First-principles data

Formula  Space group  Case  Functional  Result
hexagonal TiCu  P$\bar{6}$m2  -2.4% biaxial strain in the (0001) plane, other dimensions held  PBEsol  near-Fermi-level density of states (DOS, window half-width ≈ 0.2 eV) 0.952 states/eV per atom; Fermi velocity averaged over the Fermi surface 3.219 10⁵ m/s; mean in-plane stress (negative in compression) -7.418 GPa
rhombohedral Hf$_3$ZrC$_4$  R$\bar{3}$m  -  PBE  near-Fermi-level density of states (DOS, window half-width ≈ 0.2 eV) 0.142 states/eV per atom